Simulation summary

| Crystal | Symmetry | System | Functional | Remark | γ_surf [J/m2] |
|---|---|---|---|---|---|
| ZrTaC | C2/m | (31-1) facet | r2SCAN meta-GGA | - | 2.23 |
| Tm2AlSi2 | Immm | (121) surface | r2SCAN meta-GGA | - | 1.27 |
| Ba8Ta7TcO16N8 | P4mm | (102) facet | r2SCAN meta-GGA | - | 1.31 |
| Zr8C4O3 | C2/m | (001) facet | DFT (PBEsol) | - | 1.73 |
| Fe6CoGe | R3m | (01-18) facet | r2SCAN meta-GGA | - | 2.21 |
| ZrTc2 | P6_3/mmc | (11-22) facet | r2SCAN meta-GGA | - | 2.68 |
| LaAu4Ge2 | Cmmm | (021) facet | r2SCAN meta-GGA | - | 0.91 |
| Tl9SbTe6 | I4 | (100) surface | r2SCAN+rVV10 | perhaps lowered by a distortion | 0.35 |
| Ti3SbH | Pm-3m | (100) surface | r2SCAN meta-GGA | - | 1.43 |
| HfVIr | Imma | (031) facet | r2SCAN meta-GGA | - | 3.03 |
| NiRh3 | I4/mmm | (112) facet | DFT (PBEsol) | - | 2.36 |
| K3Au4 | Immm | (121) facet | r2SCAN meta-GGA | - | 0.31 |
| La6CoPb2 | Amm2 | (051) facet | r2SCAN meta-GGA | - | 0.80 |
| LaGeI | P-3m1 | (0001) facet | r2SCAN+rVV10 | - | 0.11 |
| scheelite-type PbMoO4 | - | (101) facet | r2SCAN meta-GGA | - | 0.32 |
| Fe6AlSn | P4/mmm | (103) surface | r2SCAN meta-GGA | perhaps lowered by a distortion | 1.87 |
| PbZnO3 | R-3 | (0001) facet | r2SCAN+rVV10 | - | 0.79 |
| Cu2ZrSn | Fm-3m | (110) surface | r2SCAN meta-GGA | - | 0.95 |
| Sr4(CN2)N2 | Pnma | (101) facet | r2SCAN meta-GGA | - | 0.71 |
| Cu2MgSiTe3S | Cm | (010) facet | r2SCAN meta-GGA | - | 0.49 |
| Li2SnSiS4 | I-42m | (110) surface | r2SCAN+rVV10 | - | 0.48 |
| AgZnGaTe3 | C2221 | (100) surface | r2SCAN meta-GGA | - | 0.35 |
| Ba3In4Bi4 | Immm | (013) facet | r2SCAN+rVV10 | - | 0.53 |
| ScCo | Pm-3m | (100) facet, NSP calculation | r2SCAN meta-GGA | - | 2.31 |
| Ba3Nb2O8 | R-3 | (01-15) facet | r2SCAN meta-GGA | - | 0.56 |
| ordered AgAlTe0.5Se1.5 | C2 | (101) facet | r2SCAN meta-GGA | - | 0.42 |
| HfNb6Mo2 | C2/m | (40-3) facet | r2SCAN meta-GGA | - | 2.37 |
| Na3GdI2Br4 | C2 | (001) surface | r2SCAN meta-GGA | - | 0.13 |
| Hf3GeO8 | I-42m | (111) facet | r2SCAN meta-GGA | - | 1.58 |
| CuScSnS3 | Cmc2_1 | (001) facet | r2SCAN meta-GGA | - | 0.42 |
| HfZr4N4 | I4/m | (310) facet | r2SCAN+rVV10 | - | 1.95 |
| C40 MoSi2 | - | (11-21) facet | r2SCAN meta-GGA | - | 2.08 |